Computed values

monoclinic BaSi$_{2}$O$_{5}$ (barium disilicate) (P2$_{1}$/c)
functional: DFT-r2SCAN
net magnetic moment μ: 0.00 μ_B/atom

trigonal Y$_{2}$Zr$_{4}$C$_{3}$N$_{3}$ (P3m1), (01$\bar{1}$4) slab
functional: DFT-r2SCAN
meta-GGA (r2SCAN) adsorption energy for *H: -1.11 eV

monoclinic BaTi$_{3}$O$_{7}$ (barium trititanate) (C2/c)
functional: DFT-r2SCAN
K$_{0}$: 124 GPa

monoclinic CaLaN$_{3}$ (Cm)
functional: DFT-r2SCAN
mean atomic volume: 15.3 A^3/atom

orthorhombic K$_{6}$Na$_{3}$Al$_{3}$Sb$_{2}$As$_{4}$ (Ibam)
functional: r2SCAN+rVV10
net magnetic moment μ: 0.00 μ_B/atom

KBaZnAlTe4 (I222)
functional: r2SCAN+rVV10
net magnetic moment μ: 0.00 μ_B/atom

layered perovskite strontium pyroniobate (Cmc2$_{1}$), neutral V$_{O}$ defect
functional: DFT-r2SCAN
net moment change per monovacancy (ΔM$_{vac}$): 0.77 μ_B

rhombohedral Sn$_{5}$Se$_{9}$ (R$\bar{3}$m)
functional: r2SCAN+rVV10
net magnetic moment μ: 0.00 μ_B/atom

KBC7 (Pm)
functional: DFT-r2SCAN
K$_{0}$: 98 GPa

orthorhombic Be$_{2}$Ga$_{5}$P$_{5}$Se$_{2}$ (Pmn2$_{1}$)
functional: DFT-HSE06
mean atomic volume: 19.5 A^3/atom

tetragonal TaNb$_{2}$Sn (P4/nmm)
functional: DFT-r2SCAN
net magnetic moment μ: 0.00 μ_B/atom

monoclinic Sn$_{2}$Se$_{3}$ (tin sesquiselenide) (P2$_{1}$/m)
functional: r2SCAN+rVV10
ρ: 5.84 g cm⁻³
energy relative to competing phases: 33 meV/atom
cohesive energy: 3.43 eV atom⁻¹
DOS(E$_{F}$): 0.19 per eV per atom

orthorhombic Nb$_{2}$ZnN (Cmcm), (0 1 0) slab
functional: DFT-r2SCAN
E$_{surf}$: 1.87 J m⁻²

hexagonal VTcSi$_{4}$ (P6$_{4}$22)
functional: DFT-r2SCAN
G: 164 GPa
Young's modulus (Y): 392 GPa

Pt2Ti5N4 (P-3m1)
functional: DFT (LDA)
K$_{0}$: 281 GPa

monoclinic LaPI (C2/m)
functional: DFT-HSE06
calculated minimum direct energy gap: 1.09 eV
calculated E$_{g}$^SOC: 0.64 eV

CaYGaSe4 (Pnma)
functional: r2SCAN+rVV10
ΔH$_{f}$: -1.70 eV atom⁻¹

monoclinic NiAuPb$_{3}$ (P2$_{1}$/m)
functional: DFT-r2SCAN
ρ: 12.07 g cm⁻³
energy relative to competing phases: 60 meV/atom
cohesive energy: 3.30 eV atom⁻¹
DOS(E$_{F}$): 0.42 per eV per atom

tetragonal V$_{2}$W$_{3}$Sn (I4/mmm)
functional: DFT-r2SCAN
net magnetic moment μ: 0.00 μ_B/atom

In14CrGe6S28 (P1), (011) surface
functional: DFT-r2SCAN
E$_{surf}$: 0.16 J m⁻²

monoclinic V$_{5}$O$_{12}$ (P2$_{1}$/c)
functional: r2SCAN+U
volumetric strain ΔV/V$_{0}$ due to filling with Li: -0.8 %
average open-circuit voltage (OCV) for Li insertion: 3.66 V
energy above the convex hull of competing phases when fully loaded with lithium: 23 meV/atom
lithium atoms accommodated per host formula unit: 1
average binding energy of interstitial Li: 3.66 eV

TlNb3O8 (Pmmn)
functional: DFT-r2SCAN
ρ: 5.28 g cm⁻³
energy relative to competing phases: 6 meV/atom
cohesive energy: 6.34 eV atom⁻¹

LuSbBr3 (P-3)
functional: DFT-HSE06
calculated minimum direct energy gap: 1.45 eV
calculated E$_{g}$^SOC: 1.14 eV

arsenopyrite-type rhodium diantimonide, (1 0 0) slab, sites: 1
functional: RPA, on RPBE's structures
oxygen adsorption energy in the random phase approximation: 1.07 eV
RPA adsorption energy of OH: 0.13 eV
atomic oxygen adsorption energy minus OH adsorption energy within the random-phase approximation (RPA): 0.94 eV